Calculated properties

GeBi2Te4, Cd_Bi center in a sheet, +1% in-plane biaxial strain, 1 in 8 substituted / DFT-PBEsol (remark: doubtful: the moment doesn't fit the electron count, so bands are partly filled on this k-mesh) / total spin magnetic moment of the cell 0.557 μB / maximum local spin moment 0.045 μB
La2Si3O9 in P63/m, neutral La vacancy, 28-atom cell / DFT-PBE / total spin magnetic moment of the cell 3 μB / maximum local spin moment 0.438 μB
2H-AgGaO2 in P63/mmc, N substituting for O, 25% N / DFT-PBE / total spin magnetic moment of the cell 0.980 μB / maximum local spin moment 0.512 μB
perovskite potassium magnesium fluoride in Pm-3m, #221, V_K⁰ center, supercell size: 40 atoms / DFT-PBE (remark: doubtful) / total spin magnetic moment of the cell 0.243 μB / maximum local spin moment 0.010 μB
indium aluminum nitride InAl5N6 in P31m, #157, Zn_Al center (site 1 of 2), on 1 of 15 sublattice sites / DFT-r2SCAN / total spin magnetic moment of the cell 0.999 μB / maximum local spin moment 0.338 μB
ferroelectric orthorhombic zirconia, V_Zr⁰ center, supercell size: 24 atoms / DFT-PBE (remark: doubtful: the moment doesn't fit the electron count, so bands are partly filled on this k-mesh) / total spin magnetic moment of the cell 2.547 μB / maximum local spin moment 0.433 μB
Cd2SeTe in P-4m2, #115, As_Se center, on 1 of 8 sublattice sites / DFT (LDA) (remark: doubtful) / total spin magnetic moment of the cell 0.201 μB / maximum local spin moment 0.052 μB
zinc gallium oxide Zn3Ga2O6 in R3m, #160, N_O center (site 5 of 6), 16.7% N doping / DFT (LDA) / total spin magnetic moment of the cell 0.960 μB / maximum local spin moment 0.520 μB
zinc hafnium fluoride ZnHfF6 in Fm-3m, #225, Cr_Zn center, on 1 of 4 sublattice sites / PBE+U / total spin magnetic moment of the cell 4 μB / maximum local spin moment 3.761 μB
InTe in P63/mmc, Pb substituting for In, under -1.2% of biaxial strain in the (0001) plane, 1 in 16 / vdW-DF-cx (remark: doubtful: the moment doesn't fit the electron count, so bands are partly filled on this k-mesh) / total spin magnetic moment of the cell 0.558 μB / maximum local spin moment 0.077 μB
sodium indium selenide NaInSe2 in R-3m, #166, As_Se center, on 1 of 14 sublattice sites / DFT-PBEsol / total spin magnetic moment of the cell 1 μB / maximum local spin moment 0.133 μB
BAl3P2As2 in P3m1, #156, Al_As⁰ center (next to 1 Al and 3 B), supercell size: 32 atoms / r²SCAN+D3(BJ) (remark: doubtful: the moment doesn't fit the electron count, so bands are partly filled on this k-mesh) / total spin magnetic moment of the cell 1.592 μB / maximum local spin moment 0.113 μB
Y2Sc2AlPN4 in Imm2, #44, V_Sc⁰ center (6-fold site), supercell size: 30 atoms / LAK (remark: doubtful) / total spin magnetic moment of the cell 1 μB / maximum local spin moment 0.262 μB
2H-silicon carbide, N_C center, on 1 of 24 sublattice sites / DFT-HSE06 (remark: doubtful) / total spin magnetic moment of the cell 0.297 μB / maximum local spin moment 0.005 μB
Li4TiO4 (lithium orthotitanate) in Cmcm, #63, vanadium at the titanium position, on 1 of 4 sublattice sites / DFT-PBE / total spin magnetic moment of the cell 1 μB / maximum local spin moment 0.877 μB
Sn2SSe3 in P2/m, Sb substituting for Sn (site 3 of 4), 12.5% Sb / DFT-HSE06 (remark: doubtful) / total spin magnetic moment of the cell 0.500 μB / maximum local spin moment 0.075 μB